Compound; Method; Remark; Result
pseudomorphic Ir on TiN(111) with a full monolayer of O on the next N sites; RPBE; "the same calculation in r2SCAN+rVV10 missed its lab check on wetting; an idealized termination"; "energy change per atom on transferring metal from its unstrained bulk to monolayer 1 (negative when it wets) 2.65 eV; ΔE per atom for adding monolayer 2 from unstrained bulk metal -0.06 eV; ΔE per atom for adding monolayer 3 from unstrained bulk metal 0.19 eV; change in surface free energy from the first ML at 0 K, with the metal chemical potential set to the bulk metal 5.50 J/m²; binding energy per atom of the first monolayer relative to free atoms (positive = bound) 3.87 eV"
epitaxial Co strained to the in-plane lattice of Mo(110); RPBE; the same calculation in r2SCAN+rVV10 missed its lab check on wetting; "energy change per atom on transferring metal from its unstrained bulk to monolayer 1 (negative when it wets) 0.02 eV; ΔE per atom for adding monolayer 2 from unstrained bulk metal 0.24 eV; ΔE per atom for adding monolayer 3 from unstrained bulk metal 0.27 eV; change in surface free energy from the first ML at 0 K, with the metal chemical potential set to the bulk metal 0.05 J/m²; binding energy per atom of the first monolayer relative to free atoms (positive = bound) 4.33 eV"
epitaxial Zn strained to the in-plane lattice of Ag(111); rev-vdW-DF2; the same calculation in r2SCAN+rVV10 missed its lab check on wetting; "energy change per atom on transferring metal from its unstrained bulk to monolayer 1 (negative when it wets) -0.04 eV; ΔE per atom for adding monolayer 2 from unstrained bulk metal -0.02 eV; ΔE per atom for adding monolayer 3 from unstrained bulk metal -0.01 eV; change in surface free energy from the first ML at 0 K, with the metal chemical potential set to the bulk metal -0.08 J/m²; binding energy per atom of the first monolayer relative to free atoms (positive = bound) 1.14 eV; energy per film atom to move the first monolayer from on top of the substrate to just below its top layer -0.04 eV"
pseudomorphic Ta overlayer on clean TiC(100); rev-vdW-DF2; the same calculation in r2SCAN+rVV10 missed its lab check on wetting; "energy change per atom on transferring metal from its unstrained bulk to monolayer 1 (negative when it wets) 0.72 eV; ΔE per atom for adding monolayer 2 from unstrained bulk metal 0.21 eV; ΔE per atom for adding monolayer 3 from unstrained bulk metal 0.06 eV; change in surface free energy from the first ML at 0 K, with the metal chemical potential set to the bulk metal 1.23 J/m²; binding energy per atom of the first monolayer relative to free atoms (positive = bound) 7.54 eV"
pseudomorphic Zn on 1L-WS2; PBEsol; the same calculation in r2SCAN+rVV10 missed its lab check on wetting; "energy change per atom on transferring metal from its unstrained bulk to monolayer 1 (negative when it wets) 0.94 eV; ΔE per atom for adding monolayer 2 from unstrained bulk metal 0.23 eV; ΔE per atom for adding monolayer 3 from unstrained bulk metal 0.18 eV; change in surface free energy from the first ML at 0 K, with the metal chemical potential set to the bulk metal 1.75 J/m²; binding energy per atom of the first monolayer relative to free atoms (positive = bound) 0.65 eV"
pseudomorphic Co on Al(110); RPBE; "the same calculation in r2SCAN+rVV10 missed its lab check on wetting; includes a change of the substrate itself; a form with a torn or sheared substrate is lower"; "energy change per atom on transferring metal from its unstrained bulk to monolayer 1 (negative when it wets) -0.04 eV; ΔE per atom for adding monolayer 2 from unstrained bulk metal 0.77 eV; change in surface free energy from the first ML at 0 K, with the metal chemical potential set to the bulk metal -0.06 J/m²; binding energy per atom of the first monolayer relative to free atoms (positive = bound) 4.39 eV; energy per film atom to move the first monolayer from on top of the substrate to just below its top layer -0.64 eV"
epitaxial Pd strained to the in-plane lattice of V(100); rev-vdW-DF2; the same calculation in r2SCAN+rVV10 missed its lab check on wetting; "energy change per atom on transferring metal from its unstrained bulk to monolayer 1 (negative when it wets) -1.17 eV; ΔE per atom for adding monolayer 2 from unstrained bulk metal 0.05 eV; ΔE per atom for adding monolayer 3 from unstrained bulk metal 0.11 eV; change in surface free energy from the first ML at 0 K, with the metal chemical potential set to the bulk metal -2.12 J/m²; binding energy per atom of the first monolayer relative to free atoms (positive = bound) 5.20 eV; energy per film atom to move the first monolayer from on top of the substrate to just below its top layer 1.13 eV"
pseudomorphic Rh on Zn(0001); rev-vdW-DF2; the same calculation in r2SCAN+rVV10 missed its lab check on wetting; "energy change per atom on transferring metal from its unstrained bulk to monolayer 1 (negative when it wets) 0.49 eV; ΔE per atom for adding monolayer 2 from unstrained bulk metal 0.20 eV; ΔE per atom for adding monolayer 3 from unstrained bulk metal -0.01 eV; change in surface free energy from the first ML at 0 K, with the metal chemical potential set to the bulk metal 1.32 J/m²; binding energy per atom of the first monolayer relative to free atoms (positive = bound) 5.62 eV; energy per film atom to move the first monolayer from on top of the substrate to just below its top layer -0.73 eV"
pseudomorphic Re on bare c-TaN(100); PBEsol; "the same calculation in r2SCAN+rVV10 missed its lab check on wetting; depends on the slab's thickness, as the crystal is unstable; a layer relaxed to another structure in this method; a soft, vacancy-free slab, unlike the real crystal; the slab's layers can slide, which moves energies by 0.2 eV"; "energy change per atom on transferring metal from its unstrained bulk to monolayer 1 (negative when it wets) 1.95 eV; change in surface free energy from the first ML at 0 K, with the metal chemical potential set to the bulk metal 3.24 J/m²; binding energy per atom of the first monolayer relative to free atoms (positive = bound) 6.84 eV"
epitaxial Ir strained to the in-plane lattice of Re(0001); RPBE; the same calculation in r2SCAN+rVV10 missed its lab check on wetting; "energy change per atom on transferring metal from its unstrained bulk to monolayer 1 (negative when it wets) -0.61 eV; ΔE per atom for adding monolayer 2 from unstrained bulk metal 0.23 eV; ΔE per atom for adding monolayer 3 from unstrained bulk metal -0.02 eV; change in surface free energy from the first ML at 0 K, with the metal chemical potential set to the bulk metal -1.45 J/m²; binding energy per atom of the first monolayer relative to free atoms (positive = bound) 7.14 eV; energy per film atom to move the first monolayer from on top of the substrate to just below its top layer 0.43 eV"
pseudomorphic Pd on W(100); PBEsol; the same calculation in r2SCAN+rVV10 missed its lab check on wetting; "energy change per atom on transferring metal from its unstrained bulk to monolayer 1 (negative when it wets) -1.15 eV; ΔE per atom for adding monolayer 2 from unstrained bulk metal -0.29 eV; ΔE per atom for adding monolayer 3 from unstrained bulk metal 0.26 eV; change in surface free energy from the first ML at 0 K, with the metal chemical potential set to the bulk metal -1.85 J/m²; binding energy per atom of the first monolayer relative to free atoms (positive = bound) 5.59 eV; energy per film atom to move the first monolayer from on top of the substrate to just below its top layer 2.36 eV"
epitaxial Ru strained to the in-plane lattice of Ir(110); r2SCAN+rVV10; this method missed its lab check on wetting; "energy change per atom on transferring metal from its unstrained bulk to monolayer 1 (negative when it wets) -0.05 eV; ΔE per atom for adding monolayer 2 from unstrained bulk metal 0.13 eV; ΔE per atom for adding monolayer 3 from unstrained bulk metal 0.04 eV; change in surface free energy from the first ML at 0 K, with the metal chemical potential set to the bulk metal -0.07 J/m²; binding energy per atom of the first monolayer relative to free atoms (positive = bound) 6.72 eV; energy per film atom to move the first monolayer from on top of the substrate to just below its top layer -0.01 eV"
pseudomorphic Fe on Ag(111); PBEsol; the same calculation in r2SCAN+rVV10 missed its lab check on wetting; "energy change per atom on transferring metal from its unstrained bulk to monolayer 1 (negative when it wets) 1.44 eV; ΔE per atom for adding monolayer 2 from unstrained bulk metal 0.07 eV; ΔE per atom for adding monolayer 3 from unstrained bulk metal 0.56 eV; change in surface free energy from the first ML at 0 K, with the metal chemical potential set to the bulk metal 3.23 J/m²; binding energy per atom of the first monolayer relative to free atoms (positive = bound) 4.22 eV; energy per film atom to move the first monolayer from on top of the substrate to just below its top layer -0.45 eV"
epitaxial Nb strained to the in-plane lattice of Rh(100); PBEsol; the same calculation in r2SCAN+rVV10 missed its lab check on wetting; "energy change per atom on transferring metal from its unstrained bulk to monolayer 1 (negative when it wets) -0.24 eV; ΔE per atom for adding monolayer 2 from unstrained bulk metal -0.11 eV; ΔE per atom for adding monolayer 3 from unstrained bulk metal 0.23 eV; change in surface free energy from the first ML at 0 K, with the metal chemical potential set to the bulk metal -0.54 J/m²; energy per film atom to move the first monolayer from on top of the substrate to just below its top layer -0.80 eV"
epitaxial Pb strained to the in-plane lattice of Nb(100); PBEsol; the same calculation in r2SCAN+rVV10 missed its lab check on wetting; "energy change per atom on transferring metal from its unstrained bulk to monolayer 1 (negative when it wets) -1.05 eV; ΔE per atom for adding monolayer 2 from unstrained bulk metal 0.06 eV; change in surface free energy from the first ML at 0 K, with the metal chemical potential set to the bulk metal -1.57 J/m²; energy per film atom to move the first monolayer from on top of the substrate to just below its top layer 2.40 eV"
epitaxial Os strained to the in-plane lattice of Rh(100); rev-vdW-DF2; the same calculation in r2SCAN+rVV10 missed its lab check on wetting; "energy change per atom on transferring metal from its unstrained bulk to monolayer 1 (negative when it wets) 0.75 eV; ΔE per atom for adding monolayer 2 from unstrained bulk metal 0.03 eV; ΔE per atom for adding monolayer 3 from unstrained bulk metal 0.19 eV; change in surface free energy from the first ML at 0 K, with the metal chemical potential set to the bulk metal 1.65 J/m²; binding energy per atom of the first monolayer relative to free atoms (positive = bound) 7.96 eV; energy per film atom to move the first monolayer from on top of the substrate to just below its top layer -0.78 eV"
pseudomorphic Mg on bare TiN(100); PBEsol; the same calculation in r2SCAN+rVV10 missed its lab check on wetting; "energy change per atom on transferring metal from its unstrained bulk to monolayer 1 (negative when it wets) -0.02 eV; ΔE per atom for adding monolayer 2 from unstrained bulk metal 0.07 eV; ΔE per atom for adding monolayer 3 from unstrained bulk metal 0.07 eV; change in surface free energy from the first ML at 0 K, with the metal chemical potential set to the bulk metal -0.04 J/m²; binding energy per atom of the first monolayer relative to free atoms (positive = bound) 1.74 eV"
epitaxial Au strained to the in-plane lattice of Re(0001); rev-vdW-DF2; the same calculation in r2SCAN+rVV10 missed its lab check on wetting; "energy change per atom on transferring metal from its unstrained bulk to monolayer 1 (negative when it wets) -0.45 eV; ΔE per atom for adding monolayer 2 from unstrained bulk metal -0.02 eV; ΔE per atom for adding monolayer 3 from unstrained bulk metal 0.03 eV; change in surface free energy from the first ML at 0 K, with the metal chemical potential set to the bulk metal -1.09 J/m²; binding energy per atom of the first monolayer relative to free atoms (positive = bound) 3.82 eV; energy per film atom to move the first monolayer from on top of the substrate to just below its top layer 1.61 eV"
epitaxial Rh strained to the in-plane lattice of Au(110); r2SCAN+rVV10; this method missed its lab check on wetting; "energy change per atom on transferring metal from its unstrained bulk to monolayer 1 (negative when it wets) 1.18 eV; ΔE per atom for adding monolayer 2 from unstrained bulk metal 0.31 eV; change in surface free energy from the first ML at 0 K, with the metal chemical potential set to the bulk metal 1.59 J/m²; binding energy per atom of the first monolayer relative to free atoms (positive = bound) 4.61 eV; energy per film atom to move the first monolayer from on top of the substrate to just below its top layer -0.41 eV"
pseudomorphic W on Al(110); rev-vdW-DF2; the same calculation in r2SCAN+rVV10 missed its lab check on wetting; "energy change per atom on transferring metal from its unstrained bulk to monolayer 1 (negative when it wets) 1.87 eV; ΔE per atom for adding monolayer 2 from unstrained bulk metal 0.19 eV; ΔE per atom for adding monolayer 3 from unstrained bulk metal 0.34 eV; change in surface free energy from the first ML at 0 K, with the metal chemical potential set to the bulk metal 2.59 J/m²; binding energy per atom of the first monolayer relative to free atoms (positive = bound) 6.86 eV; energy per film atom to move the first monolayer from on top of the substrate to just below its top layer -1.64 eV"
epitaxial Pd strained to the in-plane lattice of Nb(110); rev-vdW-DF2; the same calculation in r2SCAN+rVV10 missed its lab check on wetting; "energy change per atom on transferring metal from its unstrained bulk to monolayer 1 (negative when it wets) -0.94 eV; ΔE per atom for adding monolayer 2 from unstrained bulk metal 0.27 eV; ΔE per atom for adding monolayer 3 from unstrained bulk metal 0.16 eV; change in surface free energy from the first ML at 0 K, with the metal chemical potential set to the bulk metal -1.96 J/m²; binding energy per atom of the first monolayer relative to free atoms (positive = bound) 4.96 eV; energy per film atom to move the first monolayer from on top of the substrate to just below its top layer 0.73 eV"
pseudomorphic Co on Au(100); r2SCAN+rVV10; "this method missed its lab check on wetting; the reference is hcp Co, though this method puts fcc lower"; "energy change per atom on transferring metal from its unstrained bulk to monolayer 1 (negative when it wets) 0.93 eV; ΔE per atom for adding monolayer 2 from unstrained bulk metal -0.05 eV; ΔE per atom for adding monolayer 3 from unstrained bulk metal 0.19 eV; change in surface free energy from the first ML at 0 K, with the metal chemical potential set to the bulk metal 1.77 J/m²"
epitaxial Mo strained to the in-plane lattice of Mg(0001); r2SCAN+rVV10; this method missed its lab check on wetting; "energy change per atom on transferring metal from its unstrained bulk to monolayer 1 (negative when it wets) 2.72 eV; ΔE per atom for adding monolayer 2 from unstrained bulk metal -0.63 eV; ΔE per atom for adding monolayer 3 from unstrained bulk metal 1.16 eV; change in surface free energy from the first ML at 0 K, with the metal chemical potential set to the bulk metal 4.98 J/m²; binding energy per atom of the first monolayer relative to free atoms (positive = bound) 3.27 eV; energy per film atom to move the first monolayer from on top of the substrate to just below its top layer -0.95 eV"
pseudomorphic titanium on a bare WC (0001) surface terminated by tungsten; rev-vdW-DF2; the same calculation in r2SCAN+rVV10 missed its lab check on wetting; "energy change per atom on transferring metal from its unstrained bulk to monolayer 1 (negative when it wets) -0.32 eV; ΔE per atom for adding monolayer 2 from unstrained bulk metal -0.02 eV; ΔE per atom for adding monolayer 3 from unstrained bulk metal 0.05 eV; change in surface free energy from the first ML at 0 K, with the metal chemical potential set to the bulk metal -0.71 J/m²; binding energy per atom of the first monolayer relative to free atoms (positive = bound) 5.71 eV"